Calculated properties

breakdown of CHCHC already adsorbed on Si/Ti-terminated Ti₅Si₃(0001) into CHC* and CH* | r2SCAN+rVV10//rev-vdW-DF2 (remark: not checked against measurements; run without spin, with rev-vdW-DF2's change with spin added; the program warned about an electronic state) | reaction energy at infinite separation of the adsorbed species -0.98 eV
argutite (germanium dioxide), Ptᵢ migration, path: the lowest for long-range travel along one line, charge +2 | DFT (r2SCAN) (remark: not checked against measurements) | activation barrier for hopping 1.62 eV | migration volume ΔVm = ∂Em/∂P 0.4 Å^3 | biaxial strain sensitivity of the activation energy for migration, (001) plane, tension positive -291 meV/% | strain sensitivity of the diffusion (migration) barrier, ∂Em/∂ε, uniaxial stress along [100], tension positive -77 meV/%
second transition state in the aqueous cleavage of the Si-H bond of Si(OH)3-H by F⁻ with NH4⁺, 3 further explicit waters, etchant at 1 mol/L, its parts already together, associative path; at this point: Si-H breaks and H transfer | ωB97M-V/SMD//B3LYP-D4 | Wiberg bond order (WBO) of the silicon–hydrogen bond to the leaving group 0.26 | IAO charge on the central Si atom 1.88 e | IAO charge on the leaving H -0.28 e
luzonite AlGa₃As₄ (P-43m), molybdenum interstitial, an ordered alloy | hybrid DFT (HSE06) | distance between Mo and its nearest neighbor Ga in the +2 charge state 2.61 Å | distance between Mo and its nearest neighbor Al in the +1 charge state 2.60 Å | distance between Mo and its nearest neighbor Ga in the 0 charge state 2.55 Å
Sc–O bond cleavage in ScF₂(H₂O)-OSc(OH)₂(H₂O) (a cluster model of Sc₂O₃) by H₂O₂ in aqueous solution with the reagent's O–O bond left intact, 3 further explicit waters, etchant at 1 mol/L, a path on which the metal first binds the new group | PBE0-D3(BJ)/SMD//B3LYP-D4 (remark: this method missed its lab check; the metal has fewer neighbors than in many solids, so may react far more easily than its film; the metal may hold too few waters; ωB97M-V's barriers on metals are below measured ones; forms with a further bridge, which can be much lower, were left out) | Gibbs energy of activation at 25 °C taken as the largest increase from the reactants or any preceding minimum 36.6 kJ mol⁻¹ | log10 of the reaction rate per bond in 1/s from the Eyring equation at 25 °C with 1 M etchant 6.4
rock-salt CaO supercell with 2 of its 16 Ca atoms replaced by Ba, one quasi-random cell, stress-free, space group Fmmm, pseudocubic axes a ≤ b ≤ c, single domain at 0 K and fixed strain | DFT-LDA (remark: not checked against measurements) | dielectric constant along c between fields of ±1 MV/cm 28.4 | ΔPc at 1 MV/cm 2.42 μC/cm2 | ESD at 1 MV/cm along c 1.21 J/cm³
gaseous YCp, name: (cyclopentadienyl)yttrium | G0W0@ωB97X-D3(BJ)//ωB97X-D3(BJ) (remark: not checked against measurements; a ground state's spin is unsure) | ionization energy of occupied level 7, counted from the highest, degenerate levels grouped 18.3 eV | ionization energy of occupied level 8, counted from the highest, degenerate levels grouped 22.8 eV | ionization energy of occupied level 9, counted from the highest, degenerate levels grouped 27.1 eV | ionization energy of occupied level 10, counted from the highest, degenerate levels grouped 33.2 eV
Nb₂N (diniobium nitride) (P-31m), vacancy-mediated titanium diffusion, on Nb's site, paired with a vacancy of Nb, rich limits set by the pure elements or spontaneous vacancies, ignoring other compounds | DFT (r2SCAN) (remark: this method missed its lab check; diffusion in real samples may be far faster) | diffusion activation energy at the equilibrium vacancy concentration under Nb-rich conditions 6.06 eV | diffusion activation energy at the equilibrium vacancy concentration under N-rich conditions 4.48 eV
alpha-gallium nitride, potassium atom occupying a gallium lattice site, charge -1, spin 1/2, about Cs symmetry, nucleus: K with 5 N at 2.33 to 3.12 Å, part of the defect, 2.33 Å from the atom with the most spin | hybrid DFT (HSE06) | ³⁹K nuclear quadrupole coupling constant (NQCC), eQV_zz/h 4.72 MHz | EFG asymmetry parameter η 0.14 | net spin within the atom's Voronoi cell 0.043 electrons | s-projected spin magnetization within the atom's PAW sphere 0.001 electrons | p-orbital spin population in the atom's PAW sphere 0.023 electrons | atomic d spin population ρd (PAW sphere) 0.009 electrons
otherwise adsorbate-free GaAs(110) surface, reaction SiH3* → SiH2* + H* (decomposition of an adsorbed fragment; the group's H moves to a surface Ga atom that is two bonds from its site, and its Si atom bonds to a surface As atom that is three or more bonds from its site) at two bonded surface atoms (Ga-SiH3 and As-H), 1.35 nm² cell | r2SCAN+rVV10 | ZPE contribution to the activation energy -0.07 eV | zero-point vibrational energy (ZPVE) correction to the reaction energy -0.01 eV
HfO2 (Pca21), W on Hf's site, charge -2, spin 1, about C1 symmetry | DD-PBE0 on HSE06 geometries (remark: this charge is never the stable one; the electron may be partly the host's own) | total hafnium spin population 0.05 electrons | total oxygen spin population 0.41 electrons | total tungsten spin population 1.54 electrons
Cu (Fm-3m), randomly placed Ti atoms on Cu sites, 2.9 per 100 lattice sites, atoms at rest, averaged over directions | r2SCAN + Kubo-Greenwood on PBEsol geometries | residual electrical resistivity 27.8 μΩ·cm | specific residual resistivity of the defects ρ0/c 9.6 μΩ cm per % of sites
gas-phase dissociative electron attachment e⁻ + Fe(chd)(CO)3 → Fe(chd)(CO)2⁻ + CO, chd: 1,3-cyclohexadiene | B2GP-PLYP-D3(BJ)//ωB97X-D3(BJ) (remark: not checked against measurements; the double hybrid and the other functionals disagree; spin-contaminated) | thermochemical threshold at 0 K 1.82 eV
P out-diffusion at Si-terminated ZrSi₂(021), axes c < a < b, 1.6 P atoms/nm², from its most stable site up to 2.58 Å deep to that on the surface | BEEF-vdW on rescaled rev-vdW-DF2 geometries (remark: not checked against measurements; a whole plane shifted sideways, so it may depend on the slab's size; metastable, as a structure with a displaced host atom lies over 1 eV lower; the saddle leads to a state with a displaced host atom; not the effective barrier, as the route passes a lower minimum that would trap the atom) | energy of the saddle point relative to the starting site, without zero-point energy 0.39 eV
[Mn(C₂H₃N₃)₂(H₂O)₄]²⁺ in aqueous solution, octahedral, sextet, ligand bound by 2 ring N, protonated at ring N ×2; ligand, in any protonation state: 1,2,4-triazole | ωB97M-V/SMD//B3LYP-D4 with no outer waters | E(HOMO) -9.445 eV | LUMO energy (may be a diffuse state) 0.443 eV | ΔG_solv (implicit solvent) -770.2 kJ mol⁻¹ | dipole moment μ about the centre of mass 10.22 D
reaction H₂O₂ + Ge(OH)(SiH₃)₃ → H₂O + Ge(OOH)(SiH₃)₃ in aqueous solution, undissociated molecules at 1 mol/L in pure water, no explicit solvent | r2SCAN-D4/SMD//B3LYP-D4 (remark: checked against only a few measurements) | free energy of reaction ΔGr (T = 25 °C) 1.1 kJ mol⁻¹
otherwise H-covered Ge(110), those unreacted Ge-H bonds that were held in place (9 per cell) around the step SiH3* → SiH* + H2(g) (at two bonded surface atoms (Ge-SiH3 and Ge-H)), 1.4 nm² cell | finite-field PBEsol (remark: not checked against measurements; each bond is taken as a local mode) | sum of the infrared intensities of their stretching vibrations before the step, for light polarized along the surface normal 114 km/mol
tetragonal (P42/nmc) HfO₂ doped with 12.5 at.% Ce (cation basis), clamped to the polar phase's (111) plane at +2% biaxial strain, in its own lowest orientation, one quasi-random Hf28Ce4O64 cell | DFT-LDA (remark: the same calculation in r2SCAN+rVV10 missed its lab check; the tetragonal cell is distorted, and is tetragonal only on average) | film energy relative to the polar orthorhombic phase (Pca2_1) film 17.4 meV per formula unit
Ga₂O₃ in the amorphous phase, H atom (neighbours Ga at 1.58 Å (which has 4 O); nearest O at 2.57 and 2.62 Å; H at 2.26 Å) at an O vacancy holding two H (charge 0; as two H on metals; the missing O was bonded to 3 Ga; nearest metals Ga at 1.8 Å, Ga at 1.9 Å, Ga at 2.0 Å, Ga at 2.8 Å and Ga at 3.2 Å) | DFT (r2SCAN) (remark: such values missed their lab check, which had only other elements; a learned potential made the glass) | ²H quadrupolar coupling constant (C_Q) 0.072 MHz | EFG asymmetry parameter η 0.06
cleavage of the Al–N bond by HCl in water for the AlCl₂(H₂O)-NH₂ cluster model of AlN, 3 further explicit waters, etchant at 1 mol/L, its parts already together, a path on which the metal first binds the new group | ωB97M-V/C-PCM//B3LYP-D4 (remark: this method missed its lab check; the metal has fewer neighbors than in many solids, so may react far more easily than its film; the metal may hold too few waters; ωB97M-V's barriers on metals are below measured ones) | Gibbs energy of activation at 25 °C taken as the largest increase from the reactants or any preceding minimum 83.9 kJ mol⁻¹ | log10 of the per-bond transition state theory rate in s⁻¹ at 25 °C with 1 M preformed etchant complex -1.9
alpha-alumina, hafnium atom occupying an aluminum lattice site paired with a germanium atom occupying an aluminum lattice site, charge +1, spin 1/2, about C3 symmetry, nucleus: Al with 6 O at 1.81 to 2.03 Å, 3.77 Å from the atom with the most spin, mean of 3 alike | r2SCAN on HSE06 geometries (remark: this charge is never the stable one) | quadrupole coupling constant CQ(²⁷Al) 3.50 MHz | net spin within the atom's Voronoi cell 0.003 electrons
cubic indium oxide, hydrogen interstitial paired with a carbon atom occupying an oxygen lattice site, net spin 1 μB at charge +2 and 0 μB at charge +1 | hybrid DFT (HSE06) (remark: it has rearranged away from the named sites; one charge is never the lowest (negative U); a lower electronic state was found; the host also self-traps holes; such energies were too low in their lab check) | vertical luminescence energy for valence-band hole capture, initial defect charge +1 1.13 eV
a-Si₂N₂O slab carrying 1.7 NH₂, 3.4 OH and 3.4 NH per nm² of surface, etch step (*NH)(*O)Si(OH)2 + H2O(g) + H2O(g) → (*NH)Si(OH)3 + *OH + H2O(g) (H2O breaking the Si-O back bond, with a second H2O as the proton's relay; once the site has reacted with 1 H2O), at the Si that starts bonded to O at 1.62, O at 1.63, O at 1.66 and N at 1.71 Å, whose 1.66 Å bond breaks, 1.18 nm² cell | HSE06-D3(BJ)//r2SCAN+rVV10 (remark: r2SCAN+rVV10 missed its lab check on barriers; a higher saddle may lie on the way; its edge-sharing tetrahedra may be unusually reactive; one patch of a glass that a learned potential made; one site of one small amorphous model; the saddle covers only a later part of the step; the surface is metastable, as it has a lower form) | ΔE‡ relative to the adsorbed reactants 2.46 eV | energy of the transition state with respect to the infinitely separated reactants 0.95 eV
gaseous V(NtBu)F3⁻, doublet, anion of: (tert-butylimido)trifluorovanadium | ωB97X-D3(BJ) | zero point energy (ZPE) 3.599 eV
α-quartz SiO₂(0001) bearing 9.7 geminal silanols/nm² in which 6.3 OH/nm² were exchanged for F, recoil ejection of SiF2 from the surface, kick along the outward normal to the group SiF2 as a whole, which has 2 Si-O bonds to the surface and whose Si lies 1.28 Å below the highest atom, 1.44 nm² cell at 0 K, one trajectory after a recoil of 17.77 eV, the departing fragment being the kicked atoms with any ligands that hung on them, less any that have broken away | r2SCAN molecular dynamics (remark: may be off, as the trajectory didn't conserve energy well) | peak binding force on the escaping fragment 9.43 eV/Å | fragment rise at F_max 1.28 Å
a free-standing (001) film of 6 cation layers cut from polar orthorhombic (Pca21) ZrO2, polar axis c, 1×2 cell, with 2 × (OH⁻ added on the positive face and H⁺ added on the negative face), doped with 1 Ta for Zr and 1 N for O per 53 Å² cell, dopants in the outermost cation layer at the polarization's positive face | PBEsol on r2SCAN+rVV10 geometries (remark: the same calculation in r2SCAN+rVV10 missed its lab check; includes a lasting rearrangement of the host) | Ta segregation energy relative to the central layer of the film, negative for favorable segregation -1.080 eV per Ta
a-InZnO (In:Zn = 1:2), O atom (bonded to 1 In and 3 Zn; 2.83 Å from the defect) at an O vacancy holding one H (charge -1; as H on metal; the missing O was bonded to 3 In and 1 Zn; nearest metals In at 2.2 Å, In at 2.2 Å, Zn at 2.3 Å, In at 2.3 Å and In at 3.1 Å) | HSE06 on r2SCAN geometries (remark: such values missed their lab check; a learned potential made the glass; it may ionize in a larger cell; metals trap two of the electrons, and in HSE06 such forms are almost never as stable as charge +1) | NQCC C_Q for ¹⁷O 1.29 MHz
RhF₆ + (CH₃)₃CNH₂ → Rh((CH₃)₃CNH)F₅ + HF (protonolysis, gas phase) | ωB97M-V//ωB97X-D3(BJ) (remark: this method missed its lab check on transition metals' reaction enthalpies; a species has a lower, rearranged form; a species is a high-lying quartet, not what would really form) | ΔrH(298 K) -232.5 kJ mol⁻¹ | molar Gibbs energy change on reaction at 100 °C and a pressure of 1 bar -231.3 kJ mol⁻¹ | molar Gibbs energy change on reaction at 200 °C and a pressure of 1 bar -230.5 kJ mol⁻¹ | molar Gibbs energy change on reaction at 300 °C and a pressure of 1 bar -229.8 kJ mol⁻¹ | molar Gibbs energy change on reaction at 400 °C and a pressure of 1 bar -229.2 kJ mol⁻¹
4H-silicon carbide, hydrogen interstitial paired with a vanadium atom occupying a silicon lattice site, 4H polytype, charge -2, spin 1, on the quasi-cubic site of Si, about Cs symmetry, nucleus: Si with 4 C at 1.83 to 1.90 Å, 3.16 Å from the atom with the most spin, mean of 3 alike | PBEsol on HSE06 geometries (remark: the isotropic part lacks core polarization) | isotropic HFCC of ²⁹Si -23.9 MHz | b(²⁹Si) (A∥ = a + 2b) -0.56 MHz
reaction ScCp2Cl(g) + SiCl4(g) + 5/2 H2(g) → ScSi(s) + 5 C2H2(g) + 5 HCl(g) | rev-vdW-DF2 (remark: this method missed its lab check, putting depositions too far uphill) | reaction energy from total electronic energies 16.09 eV | Gibbs reaction energy at 200 °C, all gases at 1 bar each 11.24 eV | Gibbs reaction energy at 300 °C, all gases at 1 bar each 10.32 eV | Gibbs reaction energy at 400 °C, all gases at 1 bar each 9.40 eV
beta-silicon nitride (P6₃/m), silicon-on-nitrogen antisite paired with an aluminum atom occupying a silicon lattice site, charge +1, spin 1/2, on the N site with 3 Si at a mean 1.73 Å, about C1 symmetry, nucleus: Si with 4 N at 1.71 to 1.76 Å, 4.13 Å from the atom with the most spin | hybrid DFT (HSE06) (remark: this charge is never the stable one; the isotropic part lacks core polarization) | smallest-magnitude principal value of the ²⁹Si hyperfine tensor -12.3 MHz | median-magnitude eigenvalue of A(²⁹Si) -12.4 MHz | ²⁹Si principal hyperfine coupling constant of largest magnitude -17.3 MHz
diamond (carbon), substitutional cobalt atom, charge -2, spin 3/2, about Td symmetry, nucleus: C with 4 C at 1.54 Å, 3.56 Å from the atom with the most spin, mean of 6 alike | DD-PBE0 on HSE06 geometries | isotropic ¹³C hyperfine coupling constant -0.34 MHz | axial component b of the carbon-13 hyperfine tensor (A∥ = a + 2b) 0.37 MHz | net spin within the atom's Voronoi cell 0.000 electrons